Calculated properties

According to rev-vdW-DF2, AlBrCl3 adsorbed on Al-terminated γ-TiAl(110) has a d_min(Al–Ti), adsorbate Al to surface Ti of 2.79 Å, a shortest bond between an Al atom of the adsorbate and an Al atom of the surface of 2.90 Å, a d_min(Br–Al), adsorbate Br to surface Al of 2.52 Å, a d_min(Cl–Al), adsorbate Cl to surface Al of 2.34 Å, a d_Al–Br of the adsorbed species of 2.63 Å and a largest Al-Cl bond length inside the adsorbate of 2.45 Å. According to rev-vdW-DF2, Al(CH3CH(CH2)CH3)(N(CH3)2) adsorbed on Al-terminated Al3Ti(110) has a d_min(Al–Ti), adsorbate Al to surface Ti of 2.72 Å, a shortest bond between an Al atom of the adsorbate and an Al atom of the surface of 2.82 Å, a d_min(N–Al), adsorbate N to surface Al of 2.01 Å, a d_Al–C of the adsorbed species of 2.00 Å, a r_max(C–C), adsorbate-internal bonds of 1.54 Å and a d_Al–N of the adsorbed species of 2.00 Å.